{"compound": "rhombohedral INNi₃Sn₂", "space_group": "R3m, rhombohedral", "method": "PBEsol", "computed band gap [eV]": 0.00}
{"compound": "hexagonal PtRu₂", "space_group": "P6₃/mmc, hexagonal", "method": "PBE", "computed band gap [eV]": 0.00}
{"compound": "triclinic Ba₄Hf₃S₁₂Zr", "space_group": "P-1, triclinic", "system": "-3% uniaxial strain along [001], other dimensions held", "method": "HSE06@PBE", "computed band gap [eV]": 2.11}
{"compound": "rhombohedral CMoNNb", "space_group": "R3m, rhombohedral", "system": "at 12 GPa", "method": "PBE", "computed band gap [eV]": 0.00}